Simulation summary

antiferrodistortive O₃SrTi, sodium-sodium pair (Na(Sr)–Na(Sr)), charge -1, spin 1/2, about C1 symmetry, nucleus: Sr with 12 O at 2.59 to 2.93 Å, 2.79 Å from the atom with the most spin | r2SCAN on HSE06 geometries (remark: this charge is never the stable one; some of the distortion may be the host's own) | ⁸⁷Sr quadrupolar coupling constant C_Q -6.22 MHz | net unpaired spin inside the atomic Voronoi polyhedron -0.003 electrons